Simulation summary

formula	space group	case	method	result
SiV<sub>6</sub>W	Pm-3	Hf<sub>V</sub>, 1 in 24	GGA-PBEsol	substitution energy 0.9 eV
normal spinel nickel(II) aluminate	-	-	AM05	spin polarisation near the Fermi level -99.85 %; largest spin moment on one atom 1.590 μB